r²SCAN predicts that a two-dimensional crystal of ordered MoSe1.25S0.25Te0.5 has an average nearest-neighbor distance ⟨dNN⟩ of 2.529 angstrom, a distance between the outermost atomic planes of 3.849 angstrom, a length of lattice vector a of 3.361 angstrom, a lattice parameter b of 11.60 angstrom, an avg. distance from S to its 3 NNs of 2.413 angstrom and an avg. distance from Se to its 3 NNs of 2.536 angstrom. GGA-PBE predicts that the (10-10) surface of InGa2Al3Sb6 (P31m) (13.3 Å film) has an average nearest-neighbor distance ⟨dNN⟩ of 2.690 angstrom, a height difference between the highest and lowest nuclei in the film of 11.92 angstrom and a shortest nearest-neighbor distance of 2.639 angstrom. DFT-LDA gives the (10-10) facet of WN (P6_3mc) (slab thickness = 7.5 Å) an average nearest-neighbor distance ⟨dNN⟩ of 1.955 angstrom, a height difference between the highest and lowest nuclei in the film of 5.854 angstrom and a shortest nearest-neighbor distance of 1.901 angstrom. PBE+D3(BJ) gives a sheet of BiSbS3 (R3m) (3 layers) an average nearest-neighbor distance ⟨dNN⟩ of 2.735 angstrom, a distance between the outermost atomic planes of 24.88 angstrom and a mean spacing of neighbouring layers of 9.159 angstrom. GGA-PBE gives the (10-10) surface of HfTi2C3 (P-3m1) (5.5 Å film) an average nearest-neighbor distance ⟨dNN⟩ of 2.024 angstrom, a height difference between the highest and lowest nuclei in the film of 4.257 angstrom and a shortest nearest-neighbor distance of 1.991 angstrom. GGA-PBE predicts that the (10-10) facet of Mn3Ir (P6_3/mmc) (slab thickness = 4.5 Å) (remark: doubtful) has an average nearest-neighbor distance ⟨dNN⟩ of 2.388 angstrom, a height difference between the highest and lowest nuclei in the film of 2.830 angstrom and a shortest nearest-neighbor distance of 2.338 angstrom. PBE+D3(BJ) gives a two-dimensional crystal of 3R-WS2 (R3m) (2 layers thick) an average nearest-neighbor distance ⟨dNN⟩ of 2.409 angstrom, a distance between the outermost atomic planes of 9.219 angstrom and a mean spacing of neighbouring layers of 6.068 angstrom. GGA-PBEsol gives the (11-20) facet of Ti (P6/mmm) (slab thickness = 6.8 Å) an average nearest-neighbor distance ⟨dNN⟩ of 2.624 angstrom, a height difference between the highest and lowest nuclei in the film of 4.372 angstrom and a shortest nearest-neighbor distance of 2.536 angstrom.